With r2SCAN+rVV10, we obtain for Th(CO3)2 (space group P42/nmc) a total magnetic moment per atom of 0.00 μB/atom.
With r2SCAN, we obtain for C2GaTaTi2 (space group P63/mmc) a total magnetic moment per atom of 0.00 μB/atom.
With PBE, we obtain for ClGaSe (space group Pnnm) a total magnetic moment per atom of 0.00 μB/atom.
Calculations on CMg4N4 (space group P2/m) with r2SCAN yield a total magnetic moment per atom of 0.00 μB/atom.